Simulation summary

r2SCAN+rVV10 gives a free-standing (111) slab of cubic (Fm-3m) ZrO2 with 5 cation layers (O → NH substitution, 2 per 45 Å² on each side) (remark: not checked against measurements; the film left that phase as it relaxed, and what it became depends on the search) a mean bond length of NH bound to 3 cations (at the surface) of 2.33 Å, a mean Bader charge of NH bound to 3 cations (at the surface) of -1.24 e, a mean bond length of O bound to 3 cations (at the surface) of 2.19 Å, a mean Bader charge of O bound to 3 cations (at the surface) of -1.35 e, a mean bond length of O bound to 4 cations (at the surface) of 2.21 Å and a mean Bader charge of O bound to 4 cations (at the surface) of -1.35 e.